Relaxed structures from a DFT study of the reaction O-H* + Ta(NMe2)5 → O-Ta(NMe2)4* + HNMe2 (first ligand exchange) on hydroxylated wurtzite ZnO(10-10), with 3.0 terminal OH, 3.0 bridging OH and 3.0 H2O per nm²

They can include metastable forms and reference structures, such as a clean host or a free molecule. Learned potentials proposed many of the starting structures, and made any amorphous part.

A slab (C8H55N4O80TaZn64), relaxed in r2SCAN+rVV10 with the first 88 atoms held:
212
Lattice="12.9027 0 0 0 10.3924 0 0 0 35" pbc="T T F"
H 1.854 4.167 6.003
H 8.318 4.17 6.008
H 1.847 9.373 6
H 8.319 9.37 6.008
H 6.069 4.037 6.57
H 12.515 4.037 6.569
H 6.075 9.238 6.571
H 12.517 9.236 6.568
O 1.286 4.003 6.761
O 5.088 4.026 6.765
O 7.744 4.007 6.762
O 11.533 4.026 6.764
O 1.282 9.206 6.76
O 5.092 9.226 6.764
O 7.747 9.205 6.763
O 11.533 9.224 6.76
H 4.942 3.122 7.176
H 11.389 3.121 7.174
H 4.946 8.321 7.171
H 11.388 8.32 7.169
H 1.544 2.453 7.562
H 7.999 2.456 7.565
H 1.546 7.647 7.561
H 8.002 7.651 7.565
O 4.84 1.925 8.349
O 11.291 1.925 8.347
Zn 1.596 5.087 8.326
Zn 8.048 5.091 8.327
O 4.841 7.121 8.347
O 11.292 7.121 8.347
Zn 1.595 10.286 8.326
Zn 8.048 10.287 8.33
Zn 4.858 0.016 8.387
Zn 11.307 0.016 8.384
O 1.598 1.899 8.387
O 8.049 1.902 8.39
Zn 4.857 5.212 8.388
Zn 11.308 5.212 8.388
O 1.599 7.095 8.386
O 8.051 7.097 8.39
Zn 3.285 2.573 9.286
Zn 6.37 2.577 9.334
Zn 9.738 2.574 9.288
Zn 12.822 2.575 9.333
O 3.223 4.545 9.29
O 9.675 4.546 9.292
Zn 3.287 7.769 9.285
Zn 6.372 7.772 9.333
Zn 9.739 7.77 9.288
Zn 12.823 7.772 9.332
O 3.223 9.742 9.289
O 9.676 9.742 9.292
O 0.008 4.541 9.365
O 6.46 4.542 9.366
O 0.007 9.737 9.365
O 6.46 9.737 9.367
O 3.217 1.942 11.145
O 9.669 1.943 11.146
O 3.217 7.139 11.144
O 9.669 7.139 11.147
O 0 1.941 11.18
O 6.451 1.942 11.181
Zn 0.002 5.164 11.217
Zn 3.221 5.161 11.169
Zn 6.453 5.164 11.218
Zn 9.673 5.161 11.171
O 0 7.138 11.18
O 6.451 7.138 11.181
Zn 0.001 10.359 11.217
Zn 3.221 10.357 11.169
Zn 6.452 10.36 11.218
Zn 9.673 10.357 11.171
Zn 1.617 2.58 12.08
Zn 4.825 2.575 12.082
Zn 8.068 2.58 12.08
Zn 11.278 2.576 12.082
O 1.624 4.546 12.136
O 4.824 4.545 12.131
O 8.075 4.546 12.136
O 11.277 4.545 12.131
Zn 1.617 7.776 12.079
Zn 4.826 7.771 12.081
Zn 8.068 7.777 12.08
Zn 11.279 7.772 12.082
O 1.623 9.742 12.136
O 4.824 9.74 12.131
O 8.075 9.743 12.136
O 11.276 9.74 12.132
O 1.598 7.16 13.949
O 1.592 1.965 13.951
O 4.85 1.963 13.957
O 8.049 1.964 13.955
O 11.287 1.966 13.958
Zn 1.608 5.194 13.988
Zn 4.851 5.176 13.989
Zn 8.059 5.191 13.994
Zn 11.295 5.18 13.989
O 4.858 7.147 13.955
O 8.04 7.16 13.961
O 11.282 7.152 13.954
Zn 1.601 10.388 13.984
Zn 4.857 10.382 13.978
Zn 8.058 10.386 13.989
Zn 11.278 10.386 13.979
Zn 3.218 2.59 14.861
Zn 6.452 2.585 14.926
Zn 9.664 2.586 14.883
Zn 12.896 2.593 14.907
O 0.008 4.569 14.948
O 3.219 4.559 14.9
O 6.46 4.563 14.949
O 9.675 4.559 14.914
Zn 3.232 7.775 14.857
Zn 9.66 7.779 14.88
Zn 12.893 7.776 14.895
O 3.226 9.743 14.859
O 6.459 9.741 14.923
O 9.669 9.753 14.91
O 12.891 9.753 14.907
Zn 6.443 7.762 14.956
O 3.207 1.96 16.703
O 9.66 1.966 16.735
O 3.214 7.139 16.701
O 9.661 7.159 16.734
Zn 3.314 10.389 16.692
Zn 9.741 -0.001 16.755
Zn 12.807 0.018 16.754
O 6.453 1.939 16.793
O 12.878 1.991 16.786
Zn 3.313 5.182 16.751
Zn 6.375 5.198 16.82
Zn 9.758 5.195 16.76
Zn 12.856 5.183 16.816
O 6.428 7.169 16.849
O 12.897 7.151 16.772
Zn 6.391 10.355 16.783
Zn 1.643 7.768 17.634
O 1.614 9.764 17.57
Zn 1.619 2.465 17.745
Zn 4.815 2.61 17.689
Zn 11.257 2.644 17.715
O 1.647 4.507 17.743
O 4.829 4.511 17.721
O 8.078 4.515 17.71
Zn 11.275 7.843 17.674
O 4.82 9.698 17.681
O 8.073 9.706 17.709
O 11.282 9.749 17.732
Zn 8.064 2.503 17.766
O 11.293 4.555 17.756
Zn 8.072 7.695 17.791
Zn 4.766 7.784 17.814
H 1.66 10.277 18.428
H 8.146 5.049 18.541
H 8.118 10.267 18.529
H 1.777 4.873 18.643
H 4.706 0.441 18.788
H 11.185 0.548 18.916
H 11.245 5.754 18.904
H 4.455 5.732 19.011
O 4.572 1.339 19.245
O 1.874 1.309 19.277
O 8.375 1.428 19.338
O 11.037 1.448 19.334
O 11.129 6.663 19.324
O 4.337 6.644 19.366
O 8.485 6.644 19.358
H 3.598 1.339 19.458
H 10.056 1.457 19.529
H 10.145 6.685 19.529
O 1.621 7.347 19.507
H 3.263 3.385 19.639
H 0.716 7.265 19.827
H 1.32 1.48 20.044
H 5.868 9.581 20.035
H 7.795 1.585 20.088
H 0.709 3.91 20.145
H 7.968 6.824 20.148
H 6.029 7.818 20.209
C 3.371 3.885 20.608
H 4.41 4.215 20.689
N 2.461 4.997 20.73
C 5.7 8.73 20.707
H 0.922 9.226 20.698
C 1.102 4.546 20.961
Ta 3.089 6.965 21.038
H 0.417 5.389 21.07
N 4.306 8.625 21.106
H 3.202 3.112 21.374
H 4.351 0.309 21.466
H 12.54 8.427 21.632
H 6.354 8.899 21.579
C 0.661 8.828 21.677
H 1.022 3.935 21.878
C 4.007 9.781 21.949
N 1.615 7.82 22.126
H 2.942 9.867 22.142
H 0.636 9.669 22.385
N 4.036 6.208 22.662
H 5.5 7.712 22.91
H 4.526 9.714 22.92
H 2.748 4.569 23.017
H 4.458 4.261 23.381
C 3.659 5.014 23.405
C 5.096 6.851 23.425
H 5.916 6.142 23.613
C 1.443 7.651 23.562
H 0.394 7.427 23.798
H 2.06 6.845 23.945
H 1.703 8.575 24.101
H 4.73 7.176 24.411
H 3.495 5.261 24.464

A slab (C8H55N4O80TaZn64), relaxed in r2SCAN+rVV10 with the first 88 atoms held:
212
Lattice="12.9027 0 0 0 10.3924 0 0 0 35" pbc="T T F"
H 1.854 4.167 6.003
H 8.318 4.17 6.008
H 1.847 9.373 6
H 8.319 9.37 6.008
H 6.069 4.037 6.57
H 12.515 4.037 6.569
H 6.075 9.238 6.571
H 12.517 9.236 6.568
O 1.286 4.003 6.761
O 5.088 4.026 6.765
O 7.744 4.007 6.762
O 11.533 4.026 6.764
O 1.282 9.206 6.76
O 5.092 9.226 6.764
O 7.747 9.205 6.763
O 11.533 9.224 6.76
H 4.942 3.122 7.176
H 11.389 3.121 7.174
H 4.946 8.321 7.171
H 11.388 8.32 7.169
H 1.544 2.453 7.562
H 7.999 2.456 7.565
H 1.546 7.647 7.561
H 8.002 7.651 7.565
O 4.84 1.925 8.349
O 11.291 1.925 8.347
Zn 1.596 5.087 8.326
Zn 8.048 5.091 8.327
O 4.841 7.121 8.347
O 11.292 7.121 8.347
Zn 1.595 10.286 8.326
Zn 8.048 10.287 8.33
Zn 4.858 0.016 8.387
Zn 11.307 0.016 8.384
O 1.598 1.899 8.387
O 8.049 1.902 8.39
Zn 4.857 5.212 8.388
Zn 11.308 5.212 8.388
O 1.599 7.095 8.386
O 8.051 7.097 8.39
Zn 3.285 2.573 9.286
Zn 6.37 2.577 9.334
Zn 9.738 2.574 9.288
Zn 12.822 2.575 9.333
O 3.223 4.545 9.29
O 9.675 4.546 9.292
Zn 3.287 7.769 9.285
Zn 6.372 7.772 9.333
Zn 9.739 7.77 9.288
Zn 12.823 7.772 9.332
O 3.223 9.742 9.289
O 9.676 9.742 9.292
O 0.008 4.541 9.365
O 6.46 4.542 9.366
O 0.007 9.737 9.365
O 6.46 9.737 9.367
O 3.217 1.942 11.145
O 9.669 1.943 11.146
O 3.217 7.139 11.144
O 9.669 7.139 11.147
O 0 1.941 11.18
O 6.451 1.942 11.181
Zn 0.002 5.164 11.217
Zn 3.221 5.161 11.169
Zn 6.453 5.164 11.218
Zn 9.673 5.161 11.171
O 0 7.138 11.18
O 6.451 7.138 11.181
Zn 0.001 10.359 11.217
Zn 3.221 10.357 11.169
Zn 6.452 10.36 11.218
Zn 9.673 10.357 11.171
Zn 1.617 2.58 12.08
Zn 4.825 2.575 12.082
Zn 8.068 2.58 12.08
Zn 11.278 2.576 12.082
O 1.624 4.546 12.136
O 4.824 4.545 12.131
O 8.075 4.546 12.136
O 11.277 4.545 12.131
Zn 1.617 7.776 12.079
Zn 4.826 7.771 12.081
Zn 8.068 7.777 12.08
Zn 11.279 7.772 12.082
O 1.623 9.742 12.136
O 4.824 9.74 12.131
O 8.075 9.743 12.136
O 11.276 9.74 12.132
O 8.056 1.963 13.941
O 11.284 1.955 13.942
O 1.614 1.956 13.958
O 4.824 1.958 13.957
Zn 1.617 5.178 14.002
Zn 4.825 5.184 13.985
Zn 8.064 5.199 13.984
Zn 11.3 5.19 13.984
O 1.612 7.152 13.955
O 4.833 7.158 13.963
O 8.045 7.167 13.96
O 11.295 7.161 13.959
Zn 1.615 10.376 14
Zn 4.824 10.379 13.984
Zn 8.054 10.39 13.982
Zn 11.296 10.378 13.98
Zn 3.213 2.572 14.931
Zn 6.445 2.599 14.862
Zn 9.671 2.589 14.861
Zn 12.9 2.616 14.869
O 3.234 4.544 14.91
O 6.455 4.575 14.919
O 9.673 4.56 14.901
O 12.897 4.585 14.932
Zn 0.011 7.741 14.932
Zn 3.215 7.772 14.908
Zn 6.435 7.77 14.92
Zn 9.672 7.79 14.864
O 3.228 9.749 14.932
O 6.451 9.745 14.913
O 12.898 9.72 14.9
O 9.666 9.761 14.904
Zn 9.742 0.009 16.735
Zn 12.829 -0.001 16.738
O 6.481 1.958 16.714
O 9.645 1.97 16.72
O 12.835 1.954 16.7
Zn 9.789 5.215 16.73
O 9.676 7.179 16.722
Zn 6.367 10.382 16.748
O 3.241 1.93 16.799
Zn 3.198 5.152 16.793
Zn 6.363 5.215 16.766
O 0.019 7.148 16.825
O 3.199 7.154 16.767
O 6.427 7.185 16.819
Zn 3.298 10.36 16.802
Zn 0.039 5.141 16.863
Zn 11.274 2.655 17.638
O 1.596 9.74 17.643
Zn 1.565 2.557 17.722
Zn 4.853 2.633 17.652
Zn 8.064 2.571 17.693
O 1.64 4.474 17.686
O 4.836 4.54 17.72
O 8.075 4.573 17.668
Zn 8.076 7.696 17.741
Zn 11.291 7.84 17.678
O 8.064 9.728 17.709
O 11.272 9.754 17.731
O 11.287 4.561 17.75
Zn 1.632 7.744 17.763
Zn 4.784 7.798 17.775
O 4.864 9.722 17.776
H 1.503 10.384 18.44
H 8.139 5.109 18.499
H 8.077 10.186 18.57
H 11.139 0.493 18.799
H 4.59 5.627 18.8
H 5.11 0.551 18.871
H 11.228 5.737 18.878
O 1.334 1.334 19.204
O 10.998 1.4 19.261
O 5.302 1.455 19.275
H 2.279 4.831 19.349
O 4.424 6.503 19.298
O 11.119 6.642 19.323
O 8.446 6.684 19.343
H 6.285 1.475 19.397
O 8.075 1.63 19.399
H 10.036 1.427 19.454
H 10.143 6.678 19.533
H 0.455 1.403 19.593
O 1.72 7.37 19.712
H 3.401 10.353 19.814
H 0.833 7.181 20.038
H 0.524 3.774 20.055
H 4.221 3.757 20.14
H 7.867 6.854 20.09
H 8.109 2.171 20.193
H 2.813 2.667 20.21
H 5.738 9.373 20.34
N 2.377 4.748 20.381
H 6.027 5.29 20.353
C 3.257 3.581 20.613
H 2.015 9.584 20.564
C 3.049 9.871 20.727
C 0.994 4.425 20.796
H 0.395 5.331 20.892
Ta 3.333 6.815 20.975
N 3.867 8.72 21.067
C 5.25 9.119 21.292
C 6.042 5.312 21.44
H 3.088 0.232 21.524
H 3.421 3.449 21.685
H 1.003 3.91 21.754
H 6.079 4.278 21.814
H 6.976 5.792 21.77
H 5.813 8.314 21.762
H 5.298 10.011 21.929
N 4.891 6.016 21.979
H 1.603 8.775 22.472
N 2.156 6.742 22.616
C 1.449 7.911 23.113
H 2.484 4.749 23.2
H 0.368 7.718 23.172
C 5.041 6.082 23.427
H 0.846 5.352 23.531
C 1.91 5.624 23.501
H 6.005 6.545 23.681
H 5.039 5.081 23.88
H 4.251 6.678 23.875
H 1.789 8.174 24.126
H 2.202 5.877 24.531

A slab (C8H55N4O80TaZn64), relaxed in r2SCAN+rVV10 with the first 88 atoms held:
212
Lattice="12.9027 0 0 0 10.3924 0 0 0 35" pbc="T T F"
H 1.854 4.167 6.003
H 8.318 4.17 6.008
H 1.847 9.373 6
H 8.319 9.37 6.008
H 6.069 4.037 6.57
H 12.515 4.037 6.569
H 6.075 9.238 6.571
H 12.517 9.236 6.568
O 1.286 4.003 6.761
O 5.088 4.026 6.765
O 7.744 4.007 6.762
O 11.533 4.026 6.764
O 1.282 9.206 6.76
O 5.092 9.226 6.764
O 7.747 9.205 6.763
O 11.533 9.224 6.76
H 4.942 3.122 7.176
H 11.389 3.121 7.174
H 4.946 8.321 7.171
H 11.388 8.32 7.169
H 1.544 2.453 7.562
H 7.999 2.456 7.565
H 1.546 7.647 7.561
H 8.002 7.651 7.565
O 4.84 1.925 8.349
O 11.291 1.925 8.347
Zn 1.596 5.087 8.326
Zn 8.048 5.091 8.327
O 4.841 7.121 8.347
O 11.292 7.121 8.347
Zn 1.595 10.286 8.326
Zn 8.048 10.287 8.33
Zn 4.858 0.016 8.387
Zn 11.307 0.016 8.384
O 1.598 1.899 8.387
O 8.049 1.902 8.39
Zn 4.857 5.212 8.388
Zn 11.308 5.212 8.388
O 1.599 7.095 8.386
O 8.051 7.097 8.39
Zn 3.285 2.573 9.286
Zn 6.37 2.577 9.334
Zn 9.738 2.574 9.288
Zn 12.822 2.575 9.333
O 3.223 4.545 9.29
O 9.675 4.546 9.292
Zn 3.287 7.769 9.285
Zn 6.372 7.772 9.333
Zn 9.739 7.77 9.288
Zn 12.823 7.772 9.332
O 3.223 9.742 9.289
O 9.676 9.742 9.292
O 0.008 4.541 9.365
O 6.46 4.542 9.366
O 0.007 9.737 9.365
O 6.46 9.737 9.367
O 3.217 1.942 11.145
O 9.669 1.943 11.146
O 3.217 7.139 11.144
O 9.669 7.139 11.147
O 0 1.941 11.18
O 6.451 1.942 11.181
Zn 0.002 5.164 11.217
Zn 3.221 5.161 11.169
Zn 6.453 5.164 11.218
Zn 9.673 5.161 11.171
O 0 7.138 11.18
O 6.451 7.138 11.181
Zn 0.001 10.359 11.217
Zn 3.221 10.357 11.169
Zn 6.452 10.36 11.218
Zn 9.673 10.357 11.171
Zn 1.617 2.58 12.08
Zn 4.825 2.575 12.082
Zn 8.068 2.58 12.08
Zn 11.278 2.576 12.082
O 1.624 4.546 12.136
O 4.824 4.545 12.131
O 8.075 4.546 12.136
O 11.277 4.545 12.131
Zn 1.617 7.776 12.079
Zn 4.826 7.771 12.081
Zn 8.068 7.777 12.08
Zn 11.279 7.772 12.082
O 1.623 9.742 12.136
O 4.824 9.74 12.131
O 8.075 9.743 12.136
O 11.276 9.74 12.132
O 1.598 7.16 13.948
O 1.592 1.965 13.951
O 4.85 1.963 13.957
O 8.049 1.964 13.955
O 11.287 1.966 13.958
Zn 1.608 5.194 13.989
Zn 4.851 5.176 13.99
Zn 8.059 5.191 13.994
Zn 11.296 5.18 13.99
O 4.858 7.147 13.955
O 8.038 7.16 13.961
O 11.281 7.152 13.953
Zn 1.601 10.388 13.984
Zn 4.857 10.382 13.978
Zn 8.057 10.386 13.989
Zn 11.278 10.386 13.978
Zn 3.218 2.59 14.861
Zn 6.452 2.586 14.927
Zn 9.664 2.586 14.883
Zn 12.896 2.593 14.906
O 0.009 4.569 14.949
O 3.219 4.559 14.9
O 9.675 4.559 14.914
Zn 3.232 7.775 14.856
Zn 9.659 7.779 14.88
Zn 12.892 7.776 14.893
O 3.227 9.744 14.858
O 6.459 9.741 14.924
O 9.668 9.753 14.91
O 12.891 9.752 14.905
O 6.46 4.564 14.951
Zn 6.442 7.762 14.957
O 3.209 1.961 16.703
O 9.66 1.966 16.735
O 3.212 7.139 16.7
O 9.659 7.159 16.733
Zn 3.316 10.39 16.692
Zn 9.741 0 16.754
Zn 12.808 0.018 16.752
O 6.453 1.94 16.794
O 12.878 1.991 16.785
Zn 3.311 5.181 16.751
Zn 6.374 5.198 16.822
Zn 9.758 5.194 16.76
Zn 12.858 5.181 16.819
O 12.895 7.149 16.768
Zn 6.39 10.355 16.783
O 6.425 7.17 16.851
Zn 1.64 7.768 17.628
O 1.615 9.764 17.564
Zn 1.62 2.466 17.744
Zn 4.816 2.613 17.69
Zn 11.258 2.645 17.715
O 1.648 4.507 17.746
O 4.827 4.514 17.723
O 8.077 4.515 17.711
Zn 11.274 7.843 17.671
O 4.821 9.699 17.684
O 8.073 9.706 17.708
O 11.283 9.749 17.73
Zn 8.064 2.503 17.767
O 11.293 4.555 17.757
Zn 8.071 7.696 17.79
Zn 4.763 7.784 17.816
H 1.66 10.277 18.424
H 8.146 5.049 18.542
H 8.121 10.267 18.528
H 1.785 4.868 18.651
H 4.708 0.443 18.789
H 11.188 0.546 18.913
H 11.245 5.754 18.903
H 4.435 5.739 19.018
O 4.572 1.341 19.246
O 1.873 1.304 19.273
O 8.379 1.424 19.337
O 11.04 1.446 19.333
O 11.13 6.663 19.322
O 8.486 6.647 19.358
O 4.313 6.651 19.368
H 3.598 1.34 19.456
H 10.059 1.454 19.528
H 10.146 6.686 19.528
O 1.591 7.367 19.505
H 3.247 3.383 19.629
H 0.683 7.276 19.812
H 1.318 1.472 20.039
H 5.848 9.554 20.04
H 7.802 1.578 20.089
H 0.685 3.88 20.14
H 7.972 6.827 20.149
H 6.006 7.796 20.264
C 3.339 3.891 20.596
H 4.375 4.226 20.69
N 2.422 5 20.697
C 5.67 8.721 20.733
H 0.87 9.225 20.695
C 1.065 4.547 20.936
H 0.372 5.387 21.009
Ta 3.05 6.972 21.032
N 4.27 8.626 21.112
H 3.163 3.122 21.365
H 4.326 0.313 21.458
H 12.497 8.426 21.641
H 6.309 8.913 21.611
C 0.616 8.83 21.677
H 0.981 3.968 21.873
C 3.96 9.792 21.938
N 1.576 7.826 22.124
H 2.891 9.891 22.102
H 0.595 9.673 22.382
N 3.981 6.205 22.662
H 5.428 7.719 22.942
H 4.453 9.727 22.923
H 2.687 4.567 22.996
H 4.393 4.251 23.367
C 3.596 5.006 23.392
C 5.023 6.851 23.445
H 5.845 6.148 23.642
C 1.413 7.666 23.562
H 0.364 7.45 23.806
H 2.028 6.86 23.946
H 1.681 8.592 24.093
H 4.638 7.167 24.427
H 3.426 5.244 24.452

A slab (C8H55N4O80TaZn64), relaxed in r2SCAN+rVV10 with the first 88 atoms held:
212
Lattice="12.9027 0 0 0 10.3924 0 0 0 35" pbc="T T F"
H 1.854 4.167 6.003
H 8.318 4.17 6.008
H 1.847 9.373 6
H 8.319 9.37 6.009
H 6.069 4.037 6.57
H 12.515 4.037 6.569
H 6.075 9.238 6.571
H 12.516 9.236 6.568
O 1.286 4.004 6.761
O 5.088 4.026 6.765
O 7.744 4.007 6.762
O 11.533 4.026 6.764
O 1.282 9.206 6.76
O 5.092 9.226 6.764
O 7.748 9.205 6.763
O 11.533 9.224 6.76
H 4.942 3.122 7.176
H 11.389 3.121 7.174
H 4.946 8.321 7.171
H 11.388 8.32 7.169
H 1.544 2.453 7.562
H 7.999 2.456 7.565
H 1.546 7.647 7.561
H 8.002 7.651 7.565
O 4.84 1.925 8.349
O 11.291 1.925 8.347
Zn 1.596 5.087 8.326
Zn 8.048 5.091 8.327
O 4.842 7.121 8.347
O 11.292 7.121 8.347
Zn 1.596 10.286 8.326
Zn 8.048 10.287 8.33
Zn 4.858 0.016 8.388
Zn 11.308 0.016 8.384
O 1.598 1.9 8.387
O 8.049 1.902 8.39
Zn 4.858 5.212 8.388
Zn 11.308 5.212 8.388
O 1.599 7.095 8.386
O 8.051 7.097 8.39
Zn 3.285 2.573 9.286
Zn 6.37 2.577 9.334
Zn 9.738 2.574 9.288
Zn 12.822 2.575 9.333
O 3.223 4.545 9.29
O 9.675 4.546 9.292
Zn 3.287 7.769 9.285
Zn 6.372 7.772 9.333
Zn 9.739 7.77 9.288
Zn 12.823 7.772 9.332
O 3.223 9.742 9.289
O 9.676 9.742 9.292
O 0.008 4.541 9.365
O 6.46 4.542 9.366
O 0.007 9.737 9.365
O 6.46 9.737 9.367
O 3.217 1.942 11.145
O 9.669 1.943 11.146
O 3.217 7.139 11.144
O 9.669 7.139 11.147
O 0 1.941 11.18
O 6.451 1.942 11.182
Zn 0.002 5.164 11.217
Zn 3.221 5.161 11.169
Zn 6.453 5.164 11.218
Zn 9.673 5.161 11.171
O 0 7.138 11.18
O 6.451 7.138 11.181
Zn 0.001 10.359 11.217
Zn 3.221 10.357 11.169
Zn 6.452 10.36 11.218
Zn 9.673 10.357 11.171
Zn 1.617 2.58 12.08
Zn 4.825 2.576 12.082
Zn 8.068 2.58 12.08
Zn 11.278 2.576 12.082
O 1.624 4.546 12.136
O 4.824 4.545 12.131
O 8.075 4.546 12.136
O 11.277 4.545 12.132
Zn 1.617 7.776 12.079
Zn 4.826 7.771 12.081
Zn 8.068 7.777 12.08
Zn 11.279 7.772 12.082
O 1.624 9.742 12.136
O 4.824 9.74 12.131
O 8.075 9.743 12.136
O 11.276 9.74 12.132
O 8.052 7.159 13.946
O 1.601 1.963 13.955
O 4.834 1.962 13.957
O 8.055 1.961 13.95
O 11.299 1.959 13.957
Zn 1.608 5.192 13.991
Zn 4.832 5.183 13.983
Zn 8.064 5.192 13.983
Zn 11.295 5.181 13.983
O 1.603 7.163 13.96
O 4.83 7.155 13.954
O 11.294 7.153 13.952
Zn 1.613 10.385 13.992
Zn 4.833 10.382 13.983
Zn 8.064 10.387 13.988
Zn 11.296 10.38 13.985
Zn 0.001 2.576 14.924
Zn 3.214 2.592 14.885
Zn 6.45 2.573 14.906
Zn 9.673 2.578 14.879
O 6.453 4.548 14.9
O 0.003 4.554 14.928
O 3.217 4.567 14.921
O 9.674 4.551 14.895
Zn 3.22 7.776 14.899
Zn 6.445 7.786 14.89
Zn 9.67 7.78 14.872
Zn 12.895 7.779 14.911
O 3.222 9.749 14.917
O 0.006 9.757 14.933
O 6.451 9.762 14.919
O 9.676 9.752 14.902
O 3.213 1.962 16.733
O 9.666 1.951 16.725
Zn 6.401 5.196 16.744
Zn 9.745 5.189 16.737
O 6.441 7.165 16.749
O 9.656 7.153 16.714
O 6.452 1.959 16.783
O 12.9 1.958 16.804
Zn 3.299 5.204 16.773
Zn 12.818 5.19 16.784
O 3.223 7.169 16.767
O 12.879 7.16 16.785
Zn 3.309 10.389 16.762
Zn 6.386 10.379 16.782
Zn 9.754 10.378 16.752
Zn 12.83 10.378 16.795
Zn 4.829 2.64 17.685
Zn 11.265 2.622 17.713
O 1.611 4.503 17.683
O 4.855 4.547 17.704
O 8.066 4.508 17.672
O 11.272 4.53 17.727
Zn 1.602 7.716 17.739
Zn 8.056 7.694 17.735
Zn 4.837 7.83 17.73
Zn 11.253 7.818 17.724
O 1.624 9.716 17.706
O 4.841 9.742 17.749
O 8.07 9.702 17.687
O 11.283 9.728 17.742
Zn 1.619 2.494 17.775
Zn 8.075 2.506 17.757
H 1.613 5.038 18.511
H 8.102 5.086 18.487
H 1.678 10.257 18.537
H 8.117 10.252 18.513
H 4.988 5.698 18.829
H 11.18 0.529 18.923
H 4.757 0.567 18.919
H 11.079 5.713 18.884
O 1.965 1.433 19.347
O 8.377 1.422 19.322
O 11.03 1.433 19.333
O 4.614 1.474 19.323
O 5.051 6.594 19.292
O 8.294 6.591 19.298
O 10.918 6.613 19.298
O 1.639 6.655 19.328
H 10.046 1.446 19.521
H 3.63 1.487 19.514
H 9.936 6.625 19.493
H 7.602 6.699 19.957
H 3.622 8.65 19.989
H 1.409 1.602 20.114
H 7.804 1.586 20.076
H 4.432 6.509 20.094
H 3.293 4.172 20.218
H 12.535 4.838 20.196
H 0.155 8.996 20.461
H 0.094 3.216 20.747
H 4.98 4.37 20.717
H 11.386 8.585 20.874
C 3.591 9.014 21.02
H 3.44 10.1 20.974
C 12.795 4.249 21.076
C 3.936 4.463 21.051
Ta 1.708 6.633 21.17
C 12.407 8.656 21.272
N 3.648 5.829 21.484
H 4.587 8.842 21.461
H 11.901 4.205 21.717
N 1.044 4.81 21.754
N 12.835 7.373 21.797
N 2.512 8.395 21.76
H 3.794 3.731 21.856
H 12.407 9.442 22.044
H 5.61 6.163 22.211
H 10.895 6.727 22.305
C 4.564 6.185 22.556
H 1.627 2.993 22.657
C 11.882 6.888 22.765
H 2.046 10.156 22.816
C 1.397 4.038 22.919
H 4.346 7.183 22.932
C 2.263 9.094 23
H 12.218 5.949 23.201
H 2.271 4.463 23.415
H 4.498 5.481 23.398
H 1.411 8.652 23.52
H 11.74 7.611 23.585
H 0.576 4.004 23.652
H 3.131 9.061 23.678
